[HSE06 hybrid DFT] monoclinic HfO2 (space group P21/c) in which aluminum substitutes for 12.5% of the cations, filling one by one consecutive cation layers normal to b of the polar phase, and 3.12% of the oxygen sites are left empty to compensate, σ = 0, Hf28Al4O62 supercell: one third of the trace of the static dielectric tensor at fixed strain = 16.1, smallest eigenvalue of the static εr tensor at zero strain change = 14.1, middle eigenvalue of the static dielectric tensor at fixed strain = 16.4, largest eigenvalue of the static dielectric tensor at fixed strain = 17.8
[r2SCAN meta-GGA] N-substituted o-Hf0.5Zr0.5O2 (Pca2₁, polar) with N on 3.12% of anion sites and compensating vacancies on 1.56% of O sites, relaxed lattice parameters and positions (zero stress), one Hf16Zr16O61N2 SQS, no configurational averaging: one third of the trace of the static dielectric tensor at fixed strain = 23.4, static k value along the long a-axis at fixed strain = 20.6, clamped static relative permittivity along b = 24.7, ε33^S (static, polar axis c) = 24.8